r2SCAN with HSE06 band edges run on ordered Ga0.125Al0.875N (Cm, #8), palladium in an interstitial position, alloy with an ordered atomic arrangement (remark: a lower state may be missing; not converged with the cell's size; less sure for a partly filled d or f shell; the host's gap may be too narrow) finished: transition level above valence band (+1/0) = 2.01 eV, transition level below conduction band (+1/0) = 3.22 eV, transition level above valence band (0/-1) = 4.64 eV, transition level below conduction band (0/-1) = 0.59 eV
harmonic transition-state theory on optB88-vdW//rev-vdW-DF2 run on step MoI4* + Si* → MoI3* + SiI* on Mo(110) with a preadsorbed Si coverage of 10.7 nm⁻², lateral cell area: 1.12 nm² (remark: the same calculation in rev-vdW-DF2 missed its lab check on clean surfaces' barriers; an adsorbed state may be short-lived; a lower path, on which other bonds change too, may exist; may be too fast, as any rise to the separated fragments isn't counted) finished: log10 of the forward rate constant in s⁻¹ (200 °C, per site at unit coverages) = 5.3, log10 of the forward rate constant in s⁻¹ (300 °C, per site at unit coverages) = 6.5, log10 of the forward rate constant in s⁻¹ (400 °C, per site at unit coverages) = 7.4